Calculated properties

Calculations on TiTaV$_2$O$_6$ [R3] with WC yield a density of states within about 0.2 eV of the Fermi energy of 0.706 states/eV per atom, a spin polarisation of the electronic states near the Fermi level of 31.88 % and a maximum atom-resolved spin moment of 1.891 μ_B.
With SCAN, we obtain for CoPd [Pm-3m] a density of states within about 0.2 eV of the Fermi energy of 0.647 states/eV per atom, an average v$_F$ of 4.468 10⁵ m/s, a spin polarisation of the electronic states near the Fermi level of -74.15 % and a maximum atom-resolved spin moment of 2.125 μ_B. When CoPd (phase not stated) is measured, the ordered moment is 2 μB (for Co, neutron diffraction).
Calculations on W2Mo [Cmcm] (+1.6% biaxial strain in the (001) plane) with DFT-PBEsol yield a density of states within about 0.2 eV of the Fermi energy of 0.515 states/eV per atom, an elastic strain energy of 12.64 meV atom⁻¹ and an average in-plane stress (tensile positive) of 7.766 GPa.
With DFT (r2SCAN), we obtain for Pt$_6$InSb [P4/mmm] a density of states within about 0.2 eV of the Fermi energy of 0.345 states/eV per atom.
Calculations on CaPdAgPb$_2$ [I-4m2] with rMS-RPBEl yield a density of states within about 0.2 eV of the Fermi energy of 0.471 states/eV per atom.
Calculations on TaNbS$_4$ [R3m] with DFT (LDA) yield a density of states within about 0.2 eV of the Fermi energy of 0.566 states/eV per atom.
Calculations on CoNiCu3 [Imm2] with DFT (r2SCAN) yield a density of states within about 0.2 eV of the Fermi energy of 0.522 states/eV per atom, a spin polarisation of the electronic states near the Fermi level of -31.89 % and a maximum atom-resolved spin moment of 1.963 μ_B.
Calculations on SrAgSb [P-6m2] (using the BaAgSb cell parameters) with vdW-DF3-opt2 yield a density of states within about 0.2 eV of the Fermi energy of 0.159 states/eV per atom.